DFT results

crystal & symmetry & system & theory & WF [eV] \\
\hline
BaMg2AgSi & I4mm & (100) surface, 6.8 Å film & HSEsol & 3.47 \\